Calculated properties

HSE06-D3(BJ)//r2SCAN+rVV10 predicts that the reaction O-H* + InMe3 → O-InMe2* + CH4 (InMe3 = trimethylindium) at a full inhibitor layer of aniline (bound by aniline + OH* → C6H6N* + H2O; 4.5 per nm²) on amorphous Al2O3 with 7.2 OH per nm² (1.11 nm² cell) (remark: not checked against measurements; one patch of a glass that a learned potential made; the slab has a lower form) has an apparent activation energy relative to the separated reactants of 1.01 eV, a surface reaction barrier starting from the adsorbed state of 1.55 eV, an increase in TS energy caused by the inhibitor, relative to the uninhibited surface, each at its best site of 1.84 eV, a reaction energy from the separated reactants to the adsorbed products of 0.26 eV and an energy of the separated products relative to the separated reactants of -1.49 eV.

rev-vdW-DF2//r2SCAN+rVV10 predicts that the reaction Hf(NMe2)4 → Hf(NMe2)3* + NMe2* (Hf(NMe2)4 = tetrakis(dimethylamido)hafnium) at a full inhibitor layer of aniline (bound by aniline → C6H6N* + ½ H2; 3.9 per nm²) on distorted bare cubic TaN(100) surface (A = 1.54 nm² per cell) (remark: not checked against measurements; a structure isn't fully relaxed; from a constrained structure, not a true saddle; its electronic state is in doubt; the ideal slab's distortion is peculiar to this cell) has an apparent activation energy relative to the separated reactants of 3.72 eV, a surface reaction barrier starting from the adsorbed state of 4.37 eV and an increase in TS energy caused by the inhibitor, relative to the uninhibited surface, each at its best site of 6.20 eV.

optB88-vdW//r2SCAN+rVV10 gives the reaction O-H* + ZrCl4 → O-ZrCl3* + HCl at a full inhibitor layer of aniline (bound by aniline + OH* → C6H6N* + H2O; 4.2 per nm²), less one molecule per cell, on amorphous HfO2 with 6.7 OH/nm² (A = 1.19 nm² per cell) (remark: not checked against measurements; one patch of a glass that a learned potential made) an apparent activation energy relative to the separated reactants of -0.52 eV, a surface reaction barrier starting from the adsorbed state of 1.14 eV, an increase in TS energy caused by the inhibitor, relative to the uninhibited surface, each at its best site of 0.95 eV, a reaction energy from the separated reactants to the adsorbed products of -0.72 eV and an energy of the separated products relative to the separated reactants of -0.90 eV.

rev-vdW-DF2//r2SCAN+rVV10 gives the reaction Ru(EtCp)2 → C14H17Ru* + H* (by C-H scission; Ru(EtCp)2 = bis(ethylcyclopentadienyl)ruthenium) at a full inhibitor layer of octylphosphonic acid (bound by OctPO3H2 → PC8H18O3* + ½ H2; 5.4 per nm²) on clean Cu(111) surface (A = 1.48 nm² per cell) (remark: not checked against measurements; a surface atom is drawn up, over an unknown barrier; from a constrained structure, not a true saddle; the inhibitors move aside, over an unknown barrier) an apparent activation energy relative to the separated reactants of 6.53 eV, a surface reaction barrier starting from the adsorbed state of 6.95 eV and an increase in TS energy caused by the inhibitor, relative to the uninhibited surface, each at its best site of 6.19 eV.

optB88-vdW//r2SCAN+rVV10 predicts that the reaction Hf(NMe2)4 → C8H23HfN4* + H* (by C-H scission; Hf(NMe2)4 = tetrakis(dimethylamido)hafnium) at a full inhibitor layer of butanethiol (bound by BuSH → C4H9S* + ½ H2; 6.1 per nm²) on clean W(110) surface (A = 1.48 nm² per cell) (remark: not checked against measurements; from a constrained structure, not a true saddle) has an apparent activation energy relative to the separated reactants of 6.67 eV, a surface reaction barrier starting from the adsorbed state of 7.34 eV and an increase in TS energy caused by the inhibitor, relative to the uninhibited surface, each at its best site of 9.59 eV.

HSE06-D3(BJ)//r2SCAN+rVV10 gives the reaction [C7H5O2]* + Hf(NMe2)4 → NMe2* + [C7H5O2]Hf(NMe2)3 (Hf(NMe2)4 = tetrakis(dimethylamido)hafnium) at a full inhibitor layer of benzoic acid (bound by PhCOOH + NH2* → C7H5O2* + NH3; 4.3 per nm²) on a-Si3N4 surface bearing 4.3 NH2 groups and 4.3 NH groups per nm² (A = 1.16 nm² per cell) (remark: not checked against measurements; from a constrained structure, not a true saddle; its edge-sharing tetrahedra may be unusually reactive; one patch of a glass that a learned potential made; the slab has a lower form) an apparent activation energy relative to the separated reactants of 9.26 eV and a surface reaction barrier starting from the adsorbed state of 10.06 eV.

optB88-vdW//r2SCAN+rVV10 gives the reaction TiBr4 → TiBr3* + Br* at a full inhibitor layer of aniline (bound by aniline → C6H6N* + ½ H2; 4.5 per nm²), less one molecule per cell, on clean TiN(100) surface (A = 1.78 nm² per cell) (remark: not checked against measurements; from a constrained structure, not a true saddle; the top may be a constrained point on the way into the layer) an apparent activation energy relative to the separated reactants of -0.28 eV and an increase in TS energy caused by the inhibitor, relative to the uninhibited surface, each at its best site of 2.71 eV.

rev-vdW-DF2//r2SCAN+rVV10 gives the reaction Cu(dmap)2 → C10H23CuN2O2* + H* (by C-H scission; Cu(dmap)2 = bis(1-dimethylamino-2-propoxo)copper) on clean Ru(0001) surface (A = 1.57 nm² per cell) (remark: r2SCAN+rVV10 missed its lab check on barriers; other bonds change too) an apparent activation energy relative to the separated reactants of -3.34 eV.

rev-vdW-DF2//r2SCAN+rVV10 gives the reaction O-H* + Si(NCO)4 → O-Si(NCO)3* + HNCO at a full inhibitor layer of (dimethylamino)trimethylsilane (bound by SiMe3(NMe2) + H* → SiC3H9* + C2H7N; 0.7 per nm²) on methylated a-SiO2 (SiOCH model) with 2.8 Si-CH3 and 1.4 OH per nm² (A = 1.45 nm² per cell) (remark: not checked against measurements; one patch of a glass that a learned potential made; the slab may have a lower form) an apparent activation energy relative to the separated reactants of 1.11 eV, a surface reaction barrier starting from the adsorbed state of 1.76 eV, an increase in TS energy caused by the inhibitor, relative to the uninhibited surface, each at its best site of 0.52 eV, a reaction energy from the separated reactants to the adsorbed products of -0.48 eV and an energy of the separated products relative to the separated reactants of -0.12 eV.

r2SCAN+rVV10 predicts that the reaction Hf(NMe2)4 → C8H23HfN4* + H* (by C-H scission, on the surface's metal atoms; Hf(NMe2)4 = tetrakis(dimethylamido)hafnium) at a full inhibitor layer of butanethiol (bound by BuSH → C4H9S* + ½ H2; 5.0 per nm²) on O-precovered Mo(110) (θ = 0.5 ML, threefold hollows, 2×1 structure) (A = 1.82 nm² per cell) (remark: not checked against measurements; a higher saddle may lie on the way; an unconfirmed saddle; its electronic state is in doubt) has an apparent activation energy relative to the separated reactants of 3.18 eV, a surface reaction barrier starting from the adsorbed state of 3.90 eV and an increase in TS energy caused by the inhibitor, relative to the uninhibited surface, each at its best site of 5.73 eV.

rev-vdW-DF2//r2SCAN+rVV10 gives the reaction [C4H7O]* + MoCl5 → Cl* + [C4H7O]MoCl4* at a full inhibitor layer of butanal (bound by butanal → C4H7O* + ½ H2; 6.1 per nm²) on clean Co(0001) surface (A = 1.47 nm² per cell) (remark: not checked against measurements; a structure isn't fully relaxed; the top may be a constrained point on the way into the layer; the true top may be higher) an apparent activation energy relative to the separated reactants of 2.83 eV.

r2SCAN+rVV10 predicts that the reaction Zr(NMe2)4 → Zr(NMe2)3* + NMe2* (Zr(NMe2)4 = tetrakis(dimethylamido)zirconium) at a full inhibitor layer of butanethiol (bound by BuSH + OH* → C4H9S* + H2O; 3.0 per nm²), less one molecule per cell, on hydroxylated monoclinic ZrO2(-111) facet bearing 4.5 bridging OH groups per square nanometer (A = 1.33 nm² per cell) (remark: not checked against measurements; a lower path may exist; the top may be a constrained point on the way into the layer; the top of the way in, as none of the reaction's own was located) has an apparent activation energy relative to the separated reactants of -0.85 eV and an increase in TS energy caused by the inhibitor, relative to the uninhibited surface, each at its best site of 0.79 eV.